(Bi, Li) co-doped BaTiO3 perovskite (1 Bi and 1 Li on Ba sites per 8 f.u.), most favorable arrangement found, cell and ions relaxed, space group P4mm, referred to pseudo-cubic axes a ≤ b ≤ c by r²SCAN+rVV10 (remark: not checked against measurements; the cell is polar, so this may be a frozen ferroelectric's response; includes local shifts around the defects) -> ionic contribution to the polarization based on formal charges 41.8 μC/cm2
saddle point for the gas-phase WH2(O)F2 + SiH4 → WH3(O)F + SiH3F ligand-exchange reaction, via the spin-singlet route by ωB97X-V -> breaking W–F bond length 2.11 Å, bond order (Mayer) of the W–F bond undergoing cleavage 0.40, breaking Si–H bond length 1.70 Å, bond order (Mayer) of the Si–H bond undergoing cleavage 0.44, d(W–H) of the forming bond 1.81 Å, Mayer bond index for the forming W-H bond 0.51
β-Si3N4(0001) surface terminated with 6.0 OH and 6.0 NH per nm², band of the rock of CH3 bonded to Si (mixed with the antisymmetric Si-C stretch of CH3 bonded to Si; the 2nd highest in wavenumber of 3 such; 2 modes per cell) at the reacting site after the step O-H* + SiMe3(NMe2) → O-SiMe3* + HNMe2, computational cell 1.5 nm² in area by r²SCAN+rVV10 (remark: not checked against measurements; the product may have lower forms) -> out-of-plane IR intensity per cell 0.3 km/mol
corundum (Al2O3), Ge(Al)-Zn(Al) complex, charge +1, spin 1/2, about C1 symmetry, nucleus: O with 4 Al at 1.86 to 1.98 Å, 4.62 Å from the atom with the most spin by HSE06 hybrid DFT -> a_iso(¹⁷O) -3.40 MHz, A_dip(¹⁷O) (A∥ = A_iso + 2A_dip) -4.94 MHz, C_Q(¹⁷O) 1.98 MHz, EFG asymmetry (V_xx − V_yy)/V_zz 0.58, site spin magnetisation (Voronoi-cell integration) 0.028 electrons, spin-up minus spin-down s occupation in the atom's PAW sphere 0.001 electrons
isolated Sr atom on defective free-standing ML 1T-PtS2 (one V_S, upper S sublayer), TS for passing through the sheet by r²SCAN+rVV10 -> E_def of the sheet 4.90 eV
amorphous In-Ga-Zn oxide (In:Ga:Zn = 1:2:1), In atom (with a share of the trapped electrons; neighbours O at 2.13, 2.16, 2.16 and 2.58 Å; nearest metal Zn at 2.59 Å; 2.55 Å from the defect) at an O vacancy holding one H (charge -1; as H on metal; the missing O was bonded to 1 In, 1 Ga and 1 Zn; nearest metals Ga at 1.8 Å, Zn at 2.1 Å, In at 2.6 Å, Zn at 3.0 Å and Ga at 3.2 Å) by LAK on r²SCAN geometries (remark: such values missed their lab check, which had only other elements; a learned potential made the glass; it may ionize in a larger cell; metals trap two of the electrons, and in HSE06 such forms are almost never as stable as charge +1) -> ¹¹⁵In C_Q -303 MHz, electric-field-gradient (EFG) asymmetry η 0.28
a-Ga2O3, O atom (bonded to 2 Ga; 3.75 Å from the defect) at interstitial H (charge -1; as a hydroxyl; nearest metals Ga at 2.4 Å, Ga at 2.5 Å, Ga at 2.7 Å, Ga at 2.7 Å and Ga at 2.8 Å) by HSE06 on r²SCAN geometries (remark: such values missed their lab check; a learned potential made the glass; metals trap two of the electrons) -> ¹⁷O quadrupole coupling C_Q (eQV_zz/h) -5.96 MHz
rutile TiO2 in P42/mnm, Os(Ti), charge +2, spin 1, about C2h symmetry, nucleus: Ti with 6 O at 1.84 to 2.09 Å, 3.05 Å from the atom with the most spin, mean of 2 alike by PBEsol on HSE06 geometries (remark: not checked against measurements) -> ⁴⁷Ti quadrupolar coupling constant -12.3 MHz
H2 adsorbed on Si-terminated PtSi(011) (axes b < a < c) precovered with 5.1 CH3 per nm², slab area 1.58 × 10⁻¹⁴ cm² per cell by optB88-vdW//rev-vdW-DF2 (remark: the same calculation in rev-vdW-DF2 missed its lab check on clean surfaces; an adsorbed state may be short-lived) -> adsorption energy difference from the bare surface (positive if weaker) 0.01 eV
free-standing HfO2 slab (parent phase: polar orthorhombic Pca21, orientation: (011), cation layers: 4), polar axis [001], positive face: F⁻ added, negative face: O → F, 1 each per 37 Å² by LDA on r²SCAN+rVV10 geometries (remark: not checked against measurements; the bare film is only metastable) -> energy of reaction of HF with the clean slab to give surface charges and H2O, per charge pair (negative if downhill) -4.437 eV
the reaction Cu(P(CH3)3)(acac)(g) + 7 AlH(CH3)2(g) → CuAl2(s) + Al(acac)(CH3)2(g) + 4 Al(CH3)3(g) + P(CH3)3(g) + 7/2 H2(g), acac: acetylacetonate by optB88-vdW//rev-vdW-DF2 (remark: this method missed its lab check, putting depositions too far uphill) -> reaction energy from total electronic energies -5.67 eV, Gibbs free energy of reaction at 200 °C and 1 bar partial pressure of each gas -5.59 eV, Gibbs free energy of reaction at 300 °C and 1 bar partial pressure of each gas -5.60 eV, Gibbs free energy of reaction at 400 °C and 1 bar partial pressure of each gas -5.61 eV
fcc Cu symmetric tilt Σ5 (310)/[001] GB with Br solute, most stable solute configuration, Γ = 1/0.81 atoms/nm² by r2SCAN meta-GGA -> nearest Cu neighbor distance of the Br solute 2.33 Å, Bader charge of the Br solute -0.48 e, volume of the Voronoi polyhedron around the Br solute 14.7 Å^3
ZnO in P63mc, wurtzite, uniaxial strain perpendicular to the (10-10) plane, in-plane lattice parameters fixed by r2SCAN meta-GGA -> volume strain ε_V in tension at ε = 1.2% 1.2 %, volume strain ε_V in tension at ε = 3% 3.0 %, volume strain ε_V in tension at ε = 6% 6.0 %, volume strain ε_V in tension at ε = 9% 9.0 %, volume strain ε_V in tension at ε = 12% 12.0 %, volume strain ε_V in tension at ε = 15% 15.0 %
surface reaction AlCl3(ads) → AlCl2(ads) + Cl(ads) on Al/Ir-terminated IrAl(110) initially covered with PF3 at 2.9 per nm², slab area 1.02 × 10⁻¹⁴ cm² per cell by rev-vdW-DF2 (remark: this method missed its lab check on clean surfaces' barriers) -> activation energy from the adsorbed reactant 0.33 eV, apparent activation energy relative to the gas-phase reactant -1.73 eV
Ru monomer at a triangular-microfacet B step of Ru(0001) with every third edge atom replaced by Ni by transition-state theory on r²SCAN+rVV10 with PBEsol's prefactor (remark: this method missed its lab check on barriers; the program warned about an electronic state; functionals disagree on its spin; the slab's magnetism may be an artefact; the added element's arrangement is assumed; the prefactor is assumed, and may be tenfold off) -> interlayer mass-transport rate per path, exchange mechanism, downward, at 25 °C 4.8e+07 s⁻¹, interlayer mass-transport rate per path, exchange mechanism, downward, at 100 °C 4.5e+08 s⁻¹, interlayer mass-transport rate per path, exchange mechanism, downward, at 250 °C 5.8e+09 s⁻¹, interlayer mass-transport rate per path, exchange mechanism, downward, at 400 °C 2.4e+10 s⁻¹
Rh2Si in Pnma, N(i) by r2SCAN meta-GGA (remark: not checked against measurements) -> defect formation energy relative to the lowest-energy N site at the Si-rich limit where a native defect becomes spontaneous 0.75 eV, relative formation energy of N (most stable site = 0) at chemical potentials midway between the two limits 0.05 eV
amorphous In-Ga-Zn oxide (In:Ga:Zn = 1:4:1), Ga atom (bonded to 6 O; 3.77 Å from the defect) at interstitial H (charge +1; as a hydroxyl; nearest metals Ga at 2.5 Å, Ga at 2.6 Å, Ga at 2.6 Å, Ga at 3.1 Å and Ga at 3.2 Å) by HSE06 on r²SCAN geometries (remark: such values missed their lab check; a learned potential made the glass) -> ⁷¹Ga quadrupolar coupling constant C_Q 21.5 MHz
HfZrO4 in Pc, Mg on Hf's site next to Sc on Hf's site, polar orthorhombic phase, Hf and Zr in alternate (001) planes, charge -1, atom: Mg with 7 O at 1.98 to 2.39 Å, part of the defect by HSE06 ΔSCF on r²SCAN geometries (remark: such values missed their lab check, which had only other elements; the frozen core may make Mg's shifts 10 to 20% too large) -> ΔE_B(Mg 2p) relative to Mg_Hf (q = -2) 0.02 eV
amorphous SiO2 with 4.1 OH/nm², band of the antisymmetric Si-O stretch of O bonded to C and Si (mixed with the O-C stretch of CH3 bonded to O; one mode per cell) at the reacting site after the step O-H* + SiPh(OMe)3 → O-SiPh(OMe)2* + MeOH, computational cell 1.5 nm² in area by rev-vdW-DF2 (remark: such values missed their lab check in r2SCAN+rVV10; one small patch, and a learned potential made the glass; the product may have lower forms) -> harm. freq. 810 1/cm
monoclinic ZrO2 in P21/c, Ni(Zr), charge 0, spin 1, about C1 symmetry, nucleus: O with 1 Ni at 2.18 Å and 2 Zr at 2.25 to 2.28 Å, 2.18 Å from the atom with the most spin by HSE06 hybrid DFT (remark: a lower, rearranged state exists) -> N_p↑ − N_p↓ in the atom's PAW sphere 0.754 electrons
ordered inverse spinel Zn2SnO4 in P4122, As(i), under the most favourable growth conditions for the dopant, Δμ_As = 0 eV relative to the elemental phase by r²SCAN with HSE06 band edges (remark: a lower state may be missing; an unsure finite-size correction; not checked against measurements) -> formation energy E_f of the defect with charge +4 for a Fermi level at the top of the valence band -4.68 eV, formation energy E_f of the defect with charge +3 for a Fermi level at the top of the valence band -3.45 eV, defect formation energy at mid-gap 1.46 eV
CHCHCO* on Ir(100) by rev-vdW-DF2 -> Bader charge on the adsorbate (net) -0.47 e, ΔΦ_ads at an area of 1.19 nm² per adsorbate -0.09 eV, highest adsorbate normal-mode frequency (harmonic approximation) 3035 1/cm
AlN, Mo(Al), orientation-averaged, defect charge -1, spin moment 4 μ_B, concentration 1·10²⁰ cm⁻³, neglecting scattering by free electrons and holes by PBEsol (partly with r²SCAN force constants) + T-matrix and Boltzmann transport (remark: the same calculation in r2SCAN missed its lab check on dopants that give free carriers; the defect's scattering is probably a little low; leaves out scattering by the defect's spin or reorientation; rough, as an atom is too loosely held to be harmonic; rough, as its distortion may be an artifact of one k-point) -> lattice thermal conductivity at room temperature with a boundary scattering length of 20 nm 26.4 W/m-K, lattice thermal conductivity at room temperature with a boundary scattering length of 100 nm 50.7 W/m-K, lattice thermal conductivity at room temperature with a boundary scattering length of 1000 nm 72.1 W/m-K
hydrogen interstitial defect in a-Ga-Zn-O, Ga/Zn = 1/2, N = 156 atoms, sample 3 by DD-PBE0 + transition-state theory with r²SCAN prefactors (remark: a learned potential made the glass; the activation energy is too high, to judge by measurements) -> common logarithm of the pre-exponential diffusion constant D₀ in cm² s⁻¹, charge state +1, 100 to 400 °C -1.2
the aqueous cleavage of the Ge-Si bond of Ge(SiH3)3-SiH3 (a cluster model of SiGe) by NH2O⁻, 3 further explicit waters, etchant at 1 mol/L, direct path with no adduct by ωB97M-V/C-PCM//B3LYP-D4 (remark: this method missed its lab check; rough, as its top isn't a saddle; ωB97M-V's barriers for Ge and SiGe are far above those from measured etch rates) -> Gibbs free energy barrier at 25 °C (largest rise from the reactants or any preceding minimum) 132.5 kJ mol⁻¹, base-10 logarithm of the per-bond Eyring rate in s⁻¹ at 25 °C and an etchant concentration of 1 mol L⁻¹ -10.4
CdSe in P63mc, wurtzite phase, under uniaxial tensile stress in the [2-1-10] direction by r2SCAN meta-GGA -> lateral strain ε_lat normal to the plane containing the load axis and [0001] at 23.1% longitudinal tensile strain -16.7 %
bare bixbyite In2O3(111), Cl atom (in Cl2HSi; bonded to Si; Cl-Si 2.02 Å) of reacted SiHCl3 (split into Cl2HSi (on O) and Cl (on In)), coverage 0.56 per nm² by HSE06 ΔSCF on r²SCAN+rVV10 geometries (remark: not checked against measurements; other products may be lower) -> chemical shift ΔE_b of the chlorine 2p3/2 binding energy relative to chlorine bonded to silicon in SiHCl3 vapour -0.94 eV
reaction AlH3(N(CH3)3)* → AlH3* + N(CH3)3* on Al-terminated γ-TiAl(110) precovered with 3.7 N(CH3)2 per nm², slab area 1.37 × 10⁻¹⁴ cm² per cell by harmonic transition-state theory on rev-vdW-DF2 (remark: this method missed its lab check on clean surfaces' barriers; the layer rearranges into a higher form than its reference, and a lower one may exist; an adsorbed state may be short-lived; the barrier may be far too high, as the path may not begin at the reactant's lowest pose; the barrier may be far too high, as the top wasn't joined to the reactant; no saddle, as the path falls straight to the products; may be too fast, as any rise to the separated fragments isn't counted) -> log10(k_f/s⁻¹) at 200 °C 6.4, log10(k_f/s⁻¹) at 300 °C 7.5, log10(k_f/s⁻¹) at 400 °C 8.2
wurtzite GaN in P63mc, In on Ga's site next to interstitial H, in its lowest form at each charge by DD-r²SCAN (remark: not checked against measurements) -> V_rel (q = -1, E_F = VBM) 11.1 Å^3, ΔV_rel (q = -1, E_F = E_C) 5.0 Å^3, change in formation energy per unit tensile biaxial strain in the (001) plane for charge state -1 with the Fermi level at the valence band maximum -160 meV/%, strain derivative of the defect formation energy for uniaxial stress along [100] (tensile strain positive), charge state -1, E_F at the VBM, minimum over defect orientations -57 meV/%, max ∂E_form/∂ε for [100] uniaxial stress, tension positive, maximum taken over orientations, charge state q = -1, ε_F = VBM -47 meV/%
the reaction Al(N(CH3)2)3Cl* → Al(N(CH3)2)3* + Cl* on Al-terminated NiAl(100) by RPBE//rev-vdW-DF2 (remark: this method puts whole depositions too far uphill) -> reaction energy relative to isolated adsorbed species, without coadsorbate interactions -0.57 eV
one oxygen atom introduced into the amorphous Ta50C25N25 structure, averaged over models, preferred site half filled, in equilibrium with ³O2 as an ideal gas by r2SCAN meta-GGA (remark: not checked against measurements; a most stable site has a host atom moved to another place, and a lower one may have been missed; a learned potential made the glass) -> decadic logarithm of the 25 °C gas pressure in bars -126.0, decadic logarithm of the 100 °C gas pressure in bars -98.8, decadic logarithm of the 400 °C gas pressure in bars -50.6
the aqueous cleavage of the Al-N bond of Al(NH2)2(NH3)-NHAl(NH2)2(NH3) (a cluster model of AlN) by OH⁻, 3 further explicit waters, etchant at 1 mol/L, hydrolysis by LC-ωPBE-D3(BJ)/SMD//B3LYP-D4 (remark: this method missed its lab check; the change with temperature is unreliable; a structure keeps a stray imaginary mode; the metal has fewer neighbors than in many solids, so may react far more easily than its film; the metal may hold too few waters; ωB97M-V's barriers on metals are below measured ones; forms with a further bridge, which can be much lower, were left out) -> base-10 logarithm of the per-bond Eyring rate in s⁻¹ at 80 °C and an etchant concentration of 1 mol L⁻¹ 7.1